{"compound": "YMoN₃ (yttrium molybdenum nitride)", "space_group": "P2₁/m", "system": "(010) face, 3.6 Å thick layer", "method": "PBEsol", "ionization energy [eV]": 4.37}
{"compound": "CaNO₂Ta (100)", "space_group": "I4/mcm", "system": "10.9 Å thick layer", "method": "SOGGA", "ionization energy [eV]": 4.82}
{"compound": "W3Mo2S7Se3", "space_group": "Cm", "system": "sheet, 1 layer", "method": "r2SCAN", "remark": "doubtful", "ionization energy [eV]": 5.59}
{"compound": "PtSSi", "system": "slab cut parallel to the (100) plane, thickness ~9 Å, O replacing the outermost S atoms", "method": "MS-B86bl", "ionization energy [eV]": 5.12}
{"compound": "Mg₂CdZnO₄ (magnesium cadmium zinc oxide)", "space_group": "I4̄2m", "system": "(100) face, 9.4 Å thick layer", "method": "r2SCAN", "ionization energy [eV]": 6.25}
{"compound": "TlTaSe₃ (thallium tantalum selenide)", "space_group": "Pnma", "system": "(010) face, 5.4 Å thick layer", "method": "HSE12", "ionization energy [eV]": 6.54}
{"compound": "GaAl3PSb3", "space_group": "R3m", "system": "(11-20) surface, 10.6 Å film", "method": "HSE06", "ionization energy [eV]": 5.32}
{"compound": "MgBeSe2", "space_group": "I-42d", "system": "(110) surface, 4.0 Å film", "method": "MS1", "ionization energy [eV]": 6.48}
{"compound": "Fr-Na-Bi compound FrNa₂Bi", "system": "slab cut parallel to the (010) plane, thickness: approx. 8 Å, indexing: ordered cell, substitution: Li for outermost Na", "method": "PBEsol", "ionization energy [eV]": 3.28}
{"compound": "SiSn", "space_group": "Pmna", "system": "(100) surface, 4.2 Å film, hydrogen-capped", "method": "HSE06", "ionization energy [eV]": 5.34}
{"compound": "Mn2CoO6", "system": "neutral Co-on-Mn antisite in a sheet, 27-atom cell", "method": "HSE06", "remark": "not the ground state", "ionization energy [eV]": 9.53}
{"compound": "Fe₂O₇P₂ (010)", "space_group": "C2/m", "system": "8.0 Å thick layer", "method": "r2SCAN", "remark": "doubtful: the cells may differ in a second way, such as a distortion that only some of them made, so their differences needn't come from the stated change", "ionization energy [eV]": 4.26}
{"compound": "TaIrO₄ (tantalum iridium oxide)", "space_group": "C2/m", "system": "(001) face, 12.7 Å thick layer", "method": "HISS+SOC", "ionization energy [eV]": 5.46}
{"compound": "Sr-Mg-Bi compound SrMg₂Bi₂", "space_group": "C2/m", "system": "(110) face, 9.0 Å thick layer", "method": "PBEsol+D3(BJ)", "ionization energy [eV]": 4.39}
{"compound": "Pb₃S₂Te₃Zn₂ (010)", "space_group": "Cm", "system": "8.2 Å thick layer", "method": "PBEsol", "ionization energy [eV]": 4.91}
{"compound": "RbK₄F₅ (rubidium potassium fluoride)", "system": "slab cut parallel to the (110) plane, ~11 Å thick ({321} of the parent cubic lattice), outermost K replaced by Tl", "method": "HISS", "ionization energy [eV]": 7.36}
{"compound": "CaMg₅Se₆ (calcium magnesium selenide)", "space_group": "C2/m", "system": "(010) face, 17.6 Å thick layer", "method": "r2SCAN", "ionization energy [eV]": 5.24}
{"compound": "BeHg₄Te₅ (beryllium mercury telluride)", "system": "slab cut parallel to the (010) plane, thickness: approx. 9 Å, indexing: ordered cell", "method": "PBEsol", "ionization energy [eV]": 4.97}
{"compound": "SrLaCoH₆ (strontium lanthanum cobalt hydride)", "space_group": "F4̄3m", "system": "(110) face, 5.1 Å thick layer", "method": "HISS", "remark": "doubtful", "ionization energy [eV]": 3.18}
{"compound": "CsBr₃ (cesium bromide)", "space_group": "Pnma", "system": "(001) face, 14.3 Å thick layer", "method": "HISS", "ionization energy [eV]": 7.63}
{"compound": "BeZnTe2", "space_group": "I-42d", "system": "(110) surface, 6.2 Å film", "method": "TM", "ionization energy [eV]": 5.44}
{"compound": "Cd₄MgSe₂Te₃ (112̄0)", "space_group": "R3m", "system": "6.7 Å thick layer", "method": "HSE06", "ionization energy [eV]": 5.98}
{"compound": "S₄TeZr", "space_group": "P2/m", "system": "two-dimensional (2D) nanosheet, thickness of 4 layers", "method": "optB86b-vdW", "ionization energy [eV]": 6.06}
{"compound": "AsBr₆KLi₂ (112̄0)", "space_group": "R3̄", "system": "10.0 Å thick layer", "method": "HSEsol", "ionization energy [eV]": 7.26}